bare W(110), reaction HfCp2Cl2 → Hf(C5H5)2Cl* + Cl* (HfCp2Cl2 = dichlorobis(cyclopentadienyl)hafnium) at a full inhibitor layer of bis(dimethylamino)dimethylsilane (bound by SiMe2(NMe2)2 → SiC4H12N* + C2H6N*; 1.3 per nm²), 1.48 nm² cell
functional: optB88-vdW//r2SCAN+rVV10
remark: not checked against measurements; its electronic state is in doubt; the inhibitors move aside, over an unknown barrier
transition-state energy referenced to the reactants at infinite separation: 0.89 eV
activation barrier from the adsorbed state: 1.42 eV

bare Ru(0001), reaction [C5H14NSi]* + AlCl3 → Cl* + [C5H14NSi]AlCl2* at a full inhibitor layer of (dimethylamino)trimethylsilane (bound by SiMe3(NMe2) → SiC5H14N* + ½ H2; 1.9 per nm²), 1.57 nm² cell
functional: rev-vdW-DF2//r2SCAN+rVV10
remark: not checked against measurements; from a constrained structure, not a true saddle
transition-state energy referenced to the reactants at infinite separation: 0.56 eV
activation barrier from the adsorbed state: 1.85 eV